Simulation summary

formula & symmetry & method & result & experiment \\
\hline
FeP4 & C2221 & DFT-r2SCAN & crystal density 4.24 g/cc; decomposition energy ΔEd (compound minus competing phases) 27 meV atom⁻¹; cohesive energy of the solid 3.97 eV per atom & density = 4.22 g/cm³ (orthorhombic high-pressure (p), 298 K, X-ray density) \\
Cs2WF6 & P-3m1, trigonal & r2SCAN+U & crystal density 5.43 g/cc; decomposition energy ΔEd (compound minus competing phases) -58 meV atom⁻¹ & - \\